Computed values

Task: estimate the r2SCAN+rVV10, for the best-conducting or the mean polarisation result for PtTe₅ in C2/m, #12 (remark: above a zero of ε1 at 6.43 eV that is too damped to count).
Answer: lowest plasmon energy for the most conductive or the average polarisation 17.46 eV

Task: estimate the r2SCAN+rVV10 result for the (100) surface of YGaH2 in Cmcm.
Answer: work function Φ 3.35 eV

Task: estimate the derived from AMSET without the carriers' screening of phonons (r2SCAN's bands fitted to HSE06's, with spin-orbit coupling), and from the phonons' Boltzmann equation (r2SCAN+rVV10) result for CuAu₃Ga₃AlTe₈ in P4̄, #81 (temperature: 600, bands: hse06, carriers: holes, doping: 19).
Answer: maximum p-type thermoelectric figure of merit at 600 K (κL scaled from 300 K) 2.41

Task: estimate the HSE result for InAsS₄ in I4̄, #82.
Answer: calculated lowest direct bandgap 3.31 eV and calculated SOC-corrected band gap 2.93 eV

Task: estimate the r²SCAN result for Ba2BiCdO6 in R-3.
Answer: r.m.s. velocity on the Fermi surface 3.06 10⁵ m/s, a-axis plasma energy ħω_p 2.42 eV, plasma frequency ωp along b 2.42 eV and c-axis plasma frequency 2.66 eV

Q: What does r²SCAN give for a (011̄5)-oriented surface of Mo₂Tc₂C in R3̄m, #166?
A: The work function Φ is 4.56 eV.

Task: estimate the DD-RSH-CAM with spin-orbit coupling result for SrPtO₃ in Cmcm, #63.
Answer: calculated excess of the smallest direct bandgap over the fundamental bandgap at the DD-RSH-CAM level 0.02 eV

Q: What does r2SCAN+U give for K2GaV3O10 in Pna21?
A: The ρ_calc is 3.30 g/cc and the formation energy with respect to competing phases is 15 meV/atom.

Q: What does GGA-PBEsol give for Mg₂InN in P3̄m1, #164?
A: The ρ_calc is 4.39 g/cc, the formation energy with respect to competing phases is 44 meV/atom and the DOS at the Fermi level is 0.21 per eV per atom.

Q: What does r2SCAN+rVV10 give for Ta2MoZnGa in Cmmm?
A: The magnetic moment is 0.00 μ_B/atom.

Q: What does r2SCAN+rVV10 give for Bi₈Te in Pnma, #62 (spin polarisation off)?
A: The calculated band gap is 0.00 eV.

Task: estimate the r²SCAN result for Cu₅Ga₂Al₃O₁₀ in R3̄m, #166.
Answer: magnetic moment 0.00 μ_B/atom

Task: estimate the r²SCAN result for Re₁₄RuOs in Amm2, #38.
Answer: magnetic moment 0.00 μ_B/atom

Task: estimate the HSE result for AgInSi2AsP3 in P1.
Answer: calculated band gap 1.59 eV

Task: estimate the r2SCAN+U result for Ag₃Cu₅O₄ in C2/m, #12.
Answer: enthalpy of formation -0.45 eV/atom

Task: estimate the HSE06+D3 result for BiSiTe3 in R-3 (remark: with a line 98% as strong at 362 cm⁻¹).
Answer: wavenumber of the most intense infrared band calculated with HSE06 86 cm⁻¹